According to r2SCAN+rVV10, C$_{18}$H$_{14}$O$_{2}$S$_{2}$ (P-1) has a main component V$_{zz}$ of the EFG tensor at O of -17.0 ×10²¹ V/m², an EFG asymmetry parameter η at the O site of 0.20, an absolute value of eQV_zz/h at the oxygen nucleus of 10.5 MHz, an O NQR frequency ν$_{NQR}$ (highest line) of 3.13 MHz, a main component V$_{zz}$ of the EFG tensor at S of 16.1 ×10²¹ V/m² and an EFG asymmetry parameter η at the S site of 0.67. According to r2SCAN, ZrWCr (Imma) has a main component V$_{zz}$ of the EFG tensor at Cr of -2.50 ×10²¹ V/m², an EFG asymmetry parameter η at the Cr site of 0.60, an absolute value of eQV_zz/h at the chromium nucleus of 9.06 MHz and a Cr NQR frequency ν$_{NQR}$ (highest line) of 4.80 MHz. According to r2SCAN+rVV10, CeCu₂K₂Se₄ (C2/m, No. 12) has a main component V$_{zz}$ of the EFG tensor at K of -0.76 ×10²¹ V/m², an EFG asymmetry parameter η at the K site of 0.18, an absolute value of eQV_zz/h at the potassium nucleus of 1.11 MHz, a K NQR frequency ν$_{NQR}$ (highest line) of 0.559 MHz, a main component V$_{zz}$ of the EFG tensor at Cu of 1.18 ×10²¹ V/m² and an EFG asymmetry parameter η at the Cu site of 0.87. At the r2SCAN level, NdCuSb2 (P4/nmm) shows a main component V$_{zz}$ of the EFG tensor at Cu of -0.04 ×10²¹ V/m², an EFG asymmetry parameter η at the Cu site of 0.00, an absolute value of eQV_zz/h at the copper nucleus of 0.223 MHz and a Cu NQR frequency ν$_{NQR}$ (highest line) of 0.111 MHz. At the r2SCAN level, Zr$_{3}$NbCu$_{2}$ (P4/mmm) shows a main component V$_{zz}$ of the EFG tensor at Nb of 6.28 ×10²¹ V/m², an EFG asymmetry parameter η at the Nb site of 0.00, an absolute value of eQV_zz/h at the niobium nucleus of 48.6 MHz, a Nb NQR frequency ν$_{NQR}$ (highest line) of 8.10 MHz, a main component V$_{zz}$ of the EFG tensor at Cu of -1.75 ×10²¹ V/m² and an EFG asymmetry parameter η at the Cu site of 0.00. According to r2SCAN, AgAu4ZnAl2 (R-3m) has a main component V$_{zz}$ of the EFG tensor at Al of 0.41 ×10²¹ V/m², an EFG asymmetry parameter η at the Al site of 0.00, an absolute value of eQV_zz/h at the aluminum nucleus of 1.45 MHz and an Al NQR frequency ν$_{NQR}$ (highest line) of 0.435 MHz. According to r2SCAN, VW$_{4}$Al (C2/m) has a main component V$_{zz}$ of the EFG tensor at V of 3.97 ×10²¹ V/m², an EFG asymmetry parameter η at the V site of 0.40, an absolute value of eQV_zz/h at the vanadium nucleus of 4.99 MHz, a V NQR frequency ν$_{NQR}$ (highest line) of 1.05 MHz, a main component V$_{zz}$ of the EFG tensor at Al of 0.10 ×10²¹ V/m² and an EFG asymmetry parameter η at the Al site of 0.69. According to r2SCAN+rVV10, Cd$_{3}$Mn$_{2}$Te$_{5}$ (I-4m2) has a main component V$_{zz}$ of the EFG tensor at Mn of 0.85 ×10²¹ V/m², an EFG asymmetry parameter η at the Mn site of 0.02, an absolute value of eQV_zz/h at the manganese nucleus of 6.75 MHz and a Mn NQR frequency ν$_{NQR}$ (highest line) of 2.02 MHz. According to r2SCAN+rVV10, AgCdInSe3 (Cm) has a main component V$_{zz}$ of the EFG tensor at Ag of 2.81 ×10²¹ V/m², an EFG asymmetry parameter η at the Ag site of 0.01, a main component V$_{zz}$ of the EFG tensor at Cd of 2.99 ×10²¹ V/m², an EFG asymmetry parameter η at the Cd site of 0.95, a main component V$_{zz}$ of the EFG tensor at In of -6.40 ×10²¹ V/m² and an EFG asymmetry parameter η at the In site of 0.32. At the r2SCAN level, Pd$_{3}$InSn$_{2}$ (P2$_{1}$/m) shows a main component V$_{zz}$ of the EFG tensor at In of 8.82 ×10²¹ V/m², an EFG asymmetry parameter η at the In site of 0.21, an absolute value of eQV_zz/h at the indium nucleus of 165 MHz and an In NQR frequency ν$_{NQR}$ (highest line) of 27.4 MHz. According to r2SCAN, SrRuZnGa$_{2}$ (P4/mmm) has a main component V$_{zz}$ of the EFG tensor at Ga of -20.5 ×10²¹ V/m², an EFG asymmetry parameter η at the Ga site of 0.16, an absolute value of eQV_zz/h at the gallium nucleus of 84.9 MHz and a Ga NQR frequency ν$_{NQR}$ (highest line) of 42.6 MHz. According to r2SCAN, CuScS$_{2}$ (C2/m) has a main component V$_{zz}$ of the EFG tensor at Cu of 3.48 ×10²¹ V/m², an EFG asymmetry parameter η at the Cu site of 0.06, an absolute value of eQV_zz/h at the copper nucleus of 18.5 MHz, a Cu NQR frequency ν$_{NQR}$ (highest line) of 9.27 MHz, a main component V$_{zz}$ of the EFG tensor at Sc of -0.43 ×10²¹ V/m² and an EFG asymmetry parameter η at the Sc site of 0.67. According to r2SCAN, La$_{2}$MnPd$_{3}$Sn$_{4}$ (P-4m2) has a main component V$_{zz}$ of the EFG tensor at La of 4.98 ×10²¹ V/m², an EFG asymmetry parameter η at the La site of 0.05, an absolute value of eQV_zz/h at the lanthanum nucleus of 24.8 MHz, a La NQR frequency ν$_{NQR}$ (highest line) of 5.32 MHz, a main component V$_{zz}$ of the EFG tensor at Mn of -1.01 ×10²¹ V/m² and an EFG asymmetry parameter η at the Mn site of 0.00. According to r2SCAN, Pu3BiH3 (Pm-3n) has a main component V$_{zz}$ of the EFG tensor at Bi of 0.00 ×10²¹ V/m², a main component V$_{zz}$ of the EFG tensor at H of 0.25 ×10²¹ V/m², an EFG asymmetry parameter η at the H site of 0.00, an absolute value of eQV_zz/h at the hydrogen nucleus of 0.017 MHz and a H NQR frequency ν$_{NQR}$ (highest line) of 0.013 MHz. According to r2SCAN, YRuZn$_{2}$ (Pnma) has a main component V$_{zz}$ of the EFG tensor at Zn of 7.22 ×10²¹ V/m², an EFG asymmetry parameter η at the Zn site of 0.57, an absolute value of eQV_zz/h at the zinc nucleus of 21.3 MHz and a Zn NQR frequency ν$_{NQR}$ (highest line) of 6.05 MHz. At the r2SCAN level, BiPd$_{2}$F$_{11}$ (I4/mcm) shows a main component V$_{zz}$ of the EFG tensor at Bi of 1.05 ×10²¹ V/m², an EFG asymmetry parameter η at the Bi site of 0.00, an absolute value of eQV_zz/h at the bismuth nucleus of 10.7 MHz and a Bi NQR frequency ν$_{NQR}$ (highest line) of 1.79 MHz.